Computed values

| Crystal | Functional | Remark | Result |
|---|---|---|---|
| amorphous Sb31Ge18S41Se10 | r2SCAN+rVV10 | a learned potential made the glass | mass per unit volume 4.254 g/cm3; modulus of elasticity 22.9 GPa; CN_avg 2.70; average bond length d_avg 2.485 Å; formation energy relative to the pure elements -0.160 eV/atom |
| amorphous ZrO2-HfO2-La2O3 (30.7 mol% HfO2 and 13.6 mol% La2O3, balance ZrO2) | r2SCAN with HSE06's shift | a learned potential made the glass | theoretical E_Tauc 5.23 eV; index of refraction at 633 nm 2.148 |
| amorphous SiO2-B2O3-GeO2 (16.9 mol% GeO2 and 13 mol% B2O3, balance SiO2) | r2SCAN with HSE06's shift | a learned potential made the glass | theoretical E_Tauc 6.66 eV; index of refraction at 633 nm 1.497 |
| amorphous Hf61Zr20Si19 oxynitride with 26% N | r2SCAN+rVV10 | a learned potential made the glass | mass per unit volume 7.673 g/cm3; modulus of elasticity 150 GPa; average cation coordination 5.77; average bond length d_avg 2.075 Å; formation energy relative to the pure elements -3.00 eV/atom |